Simulation summary

(100) surface of β-ZrF<sub>4</sub>, top Zr atom (originally bonded to 6 F) carrying 1 NH3, 1.54 nm² surface cell
functional: r2SCAN+rVV10
Bader charge of the Zr atom: 2.87 e
total Bader charge on the ligands: 0.14 e
outward displacement of the Zr atom: 0.04 angstrom
shortest surface bond of the Zr atom: 2.07 angstrom
remaining surface coordination of the Zr atom, ligands excluded: 5